r²SCANh predicts that BaPbTi2O6 (P3m1) has a ΔEf of -2.97 eV per atom.
r²SCAN+rVV10 predicts that the (21-30) facet of RaZrSe3 (P63/mmc) has an E_surf of 0.46 J/m².
r2SCAN predicts that the (031) surface of LaMg7Al5 (Imm2) has an E_surf of 0.84 J/m².
r2SCAN predicts that the (12-32) facet of ScTi2Ru3 (P-3m1) has a vacuum work function of 3.70 eV.
HSE06 predicts that CaSn4Se5 (I4/m) has a calculated Eg (direct) of 0.58 eV.
r²SCAN+rVV10 gives TaReO6 (P1) a volume per atom of 13.9 Å³ per atom.
r2SCAN predicts that HfTa2Cu (P4/nmm) has a magnetization M of 0.00 Bohr magnetons per atom.
r2SCAN gives Pt3AuO6 (Cmmm) a magnetization M of 0.08 Bohr magnetons per atom.
HSE06 predicts that Rb4KTlCd2Ga2Se8 (Pc) has a calculated Eg (direct) of 2.64 eV, a ρ_calc of 4.42 g/cm³ and an energy relative to the most stable decomposition products of 1 meV/atom.
Boltzmann equation in PET-MAD, on a structure that the potential relaxed and DFT didn't gives BeSnP2 (P-4m2) (temperature: 300) a mean LTC at 300 K (phonon Boltzmann equation, machine-learned force field) of 44.04 W/mK, a lattice thermal conductivity along the most conductive direction at 300 K from the Boltzmann transport equation with a machine-learned potential of 51.08 W/mK, a Boltzmann-transport lattice thermal conductivity κl along the poorest-conducting direction at 300 K from a machine-learned force field of 29.96 W/mK, a κL anisotropy (max/min) at 300 K from the phonon BTE with an ML potential of 1.71, an orientation-averaged phonon thermal conductivity at 300 K excluding phonon-isotope scattering (BTE with MLIP force constants) of 51.34 W/mK and an average phonon linewidth-to-frequency ratio at 300 K from the Boltzmann transport equation with a machine-learned interatomic potential of 0.43 %.
r2SCAN predicts that the (2-1-16) facet of GaAl(BO3)2 (R-3) has an E_surf of 1.31 J/m².
r2SCAN gives Pt6AsS11 (P2/m) (remark: without scattering by electrons) a mean κ_lat at 300 K with no phonon–isotope scattering (r2SCAN phonon BTE) of 30.81 W/mK.